Computed values

| compound | system | theory | remark | out-of-plane polar cation–anion displacement in cation layer 1 [Å] | out-of-plane polar cation–anion displacement in cation layer 2 [Å] | out-of-plane polar cation–anion displacement in cation layer 3 [Å] | out-of-plane polar cation–anion displacement in cation layer 4 [Å] | out-of-plane polar cation–anion displacement in cation layer 5 [Å] | out-of-plane polar cation–anion displacement in cation layer 6 [Å] |
|---|---|---|---|---|---|---|---|---|---|
| capacitor stack at 0 V (film: wurtzite Zn$_{0.67}$Mg$_{0.33}$O (0001), both electrodes: Hf (0001)) | film 8 cation planes thick, ordered alloy, zigzag chains of the rarer cation, hcp Hf coherently strained to the film, one domain, plane 1 next to the interface the polarization points away from | r²SCAN+rVV10 | not checked against measurements; an interface reacted | 3.02 | 0.62 | 0.62 | 0.62 | 0.61 | 0.60 |
| a shorted capacitor of wurtzite Al0.67Sc0.33N (0001) between Ti-ended TiN(111) electrodes | 8 cation planes thick, ordered alloy with zigzag chains of the rarer cation, rock-salt TiN strained to fit the film, single domain, with Al in place of the metal of the electrode's first plane at its top interface, polarized away from the top interface, planes counted from the interface that the polarization points away from | r²SCAN+rVV10 | not checked against measurements; the electrode is strained by up to 5.6%; an interface reacted | 1.19 | 0.57 | 0.53 | 0.53 | 0.54 | 0.53 |
| zero-bias MIM junction of FE ZrO$_{2}$(111) (Pca2_1) with Ru(0001) on both sides | 8 cation planes thick, hcp Ru strained to fit the film, abrupt single-domain model, polarization counted from cubic fluorite, planes counted from the interface that the polarization points away from | r²SCAN+rVV10 | not checked against measurements | 0.16 | 0.19 | 0.18 | 0.18 | 0.18 | 0.18 |
| a shorted capacitor of wurtzite AlN (0001) between MoSi2(110) electrodes | 8 cation planes thick, tetragonal MoSi2 strained to fit the film, abrupt single-domain model, polarized from bottom to top, with one N vacancy in the outermost layer at the top interface, one per 75 Å², neutral cell, planes counted from the interface that the polarization points away from | r²SCAN+rVV10 | not checked against measurements; an electrode reconstructed | 0.57 | 0.59 | 0.59 | 0.59 | 0.59 | 0.59 |